First-principles data

SrCa2YbSb2O (I4mm) | r²SCAN+rVV10 | shortest Ca–O bond length 2.36 angstrom | shortest Yb–O bond length 2.40 angstrom | shortest Sr–O bond length 3.09 angstrom | shortest Sr–Sb bond length 3.20 angstrom | shortest Ca–Sb bond length 3.23 angstrom
Mg2Si2AsP3 (C2) | r²SCAN | shortest Si–P bond length 2.25 angstrom | shortest Si–As bond length 2.35 angstrom | shortest Mg–P bond length 2.54 angstrom
Ca16Si17N34 (F-43m) | r²SCAN | shortest Si–N bond length 1.66 angstrom | shortest Ca–N bond length 2.25 angstrom
YGa3Al2 (P-3m1) | r²SCAN | shortest Ga–Al bond length 2.63 angstrom | shortest Y–Ga bond length 3.07 angstrom